DFT results

compound & symmetry & system & functional & remark & result \\
\hline
B19 MoRh & No. 51 & - & r2SCAN & not checked against measurements; the lattice has imaginary phonons at 295 K in one or more functionals & PDOS_Mo-s(E$_F$)/ΣPDOS(E$_F$) 4 %; Mo p-state weight in the summed PDOS at E$_F$ 2 %; Mo d-orbital share of the PDOS at E$_F$ 56 %; PDOS_Rh-s(E$_F$)/ΣPDOS(E$_F$) 3 %; Rh p-state weight in the summed PDOS at E$_F$ 3 %; Rh d-orbital share of the PDOS at E$_F$ 31 % \\
wurtzite zinc oxide & - & C on the O site (C$_\text{O}$), charge 0, spin 1, about C1 symmetry, nucleus: O with 4 Zn at 1.98 to 2.01 Å, 3.15 Å from the atom with the most spin & PBEsol on HSE06 geometries & the sign means little, as η is near 1 & e²qQ/h for ¹⁷O -0.36 MHz \\